CdSiN2 (I-4m2) by HSE06 (remark: doubtful) → calculated energy band gap 0.8 eV
ordered Cd0.25Hg0.25Zn0.5S (I-42m), with the lattice vectors of MgHgZn2S4 by r2SCAN+D3(BJ) → calculated energy band gap 1.5 eV
BaBi2S4 (R-3m), on the lattice of SrBi2S4 by B3LYP → calculated energy band gap 2.0 eV
Au2Ga2Te3Se (C2), -3.6% biaxial strain in the (001) plane, other dimensions held by LC-ωPBE → calculated energy band gap 4.8 eV
CaHOAt (C2/m) by BEEF-vdW → calculated energy band gap 2.6 eV
MgCu3S2Te2 (R3m) by HSE06 → calculated energy band gap 0.0 eV
VMo3 (Immm) by LDA → calculated energy band gap 0.0 eV
TaNbSi3C5 (P3m1) by r2SCAN+SOC → calculated energy band gap 0.0 eV